compound  theory  charge state with the lowest formation energy at midgap EF [e]  upper limit of the stable charge-state range [e]  lower limit of the stable charge-state range [e]
Ta on W's site in free-standing monolayer WSe2 (2H) under 4% biaxial tension  hybrid DFT (HSE06)  -1  0.00  -1
C on N's site beside a vacancy of N in free-standing monolayer h-BN  hybrid DFT (HSE06)  0.00  1  -1